Computed values

ordered CaS$_{0.5}$Se$_{0.5}$ (space group P4/mmm, tetragonal) by DFT-HSE06 => theoretical band gap 3.21 eV